crystal	symmetry	case	functional	remark	result
β-InSe	No. 194	-	r2SCAN+rVV10	-	vdW-corrected r2SCAN phonon thermal conductivity κ<sub>ph</sub> in the direction of best heat conduction at 300 K 11.9 W/(m K)
SiTe	No. 164	temperature: 300	r2SCAN+rVV10	without scattering by electrons; metallic, and in good metals electrons carry most of the heat; the lattice part leaves out scattering by electrons, so may be too high	vdW-corrected r2SCAN phonon thermal conductivity κ<sub>ph</sub> in the direction of best heat conduction at 300 K 5.5 W/(m K); isotope-pure κ<sub>ph</sub> at T = 300 K, averaged over directions (BTE, r2SCAN) 3.91 W/(m K); lattice thermal conductivity along the a axis at 300 K from the Boltzmann transport equation with r2SCAN 5.46 W/(m K); lattice contribution to the thermal conductivity along b at 300 K (Boltzmann transport, r2SCAN meta-GGA) 5.46 W/(m K); c-axis lattice thermal conductivity at 300 K from the Boltzmann transport equation with r2SCAN 0.73 W/(m K)
AlSiSe<sub>3</sub>	No. 162	-	r2SCAN+D4	-	vdW-corrected r2SCAN phonon thermal conductivity κ<sub>ph</sub> in the direction of best heat conduction at 300 K 10.9 W/(m K)
β-GaS	P63/mmc	-	r2SCAN+rVV10	-	vdW-corrected r2SCAN phonon thermal conductivity κ<sub>ph</sub> in the direction of best heat conduction at 300 K 39.5 W/(m K)
ilmenite-type ZnGeO3	R-3	-	DFT-r2SCAN	-	vdW-corrected r2SCAN phonon thermal conductivity κ<sub>ph</sub> in the direction of best heat conduction at 300 K 10.72 W/(m K)
GeAs<sub>2</sub>	No. 55	-	r2SCAN+D4	-	vdW-corrected r2SCAN phonon thermal conductivity κ<sub>ph</sub> in the direction of best heat conduction at 300 K 30.2 W/(m K)